First-principles data

HSE06 run on 4H-silicon carbide [P6₃mc], substitutional Mg impurity at the Si site complexed with a Si-on-C antisite defect (MgSi–SiC), 4H polytype, charge -1, spin 1/2, on the quasi-cubic site of C and the quasi-cubic site of Si, about C3v symmetry, nucleus: C with 3 Si at 1.81 to 1.84 Å and 1 Mg at 2.03 Å, 3.17 Å from the atom with the most spin, mean of 3 alike finished: ¹³C Fermi contact term a = 24.7 MHz, b(¹³C) (where A∥ = a + 2b) = 6.16 MHz, N↑ − N↓ in the atom's Voronoi cell = 0.063 electrons, Ns↑ − Ns↓ in the atom's PAW sphere = 0.004 electrons, PAW-sphere p spin population of the atom = 0.033 electrons
r2SCAN on HSE06 geometries run on C [Fd-3m], Y on C's site, charge 0, spin 1/2, about Cs symmetry, nucleus: C with 4 C at 1.51 to 1.56 Å, 2.19 Å from the atom with the most spin, mean of 2 alike (remark: in a test radical the isotropic part was over 25% off the all-electron value) finished: ¹³C Fermi contact term a = 30.1 MHz, b(¹³C) (where A∥ = a + 2b) = 3.00 MHz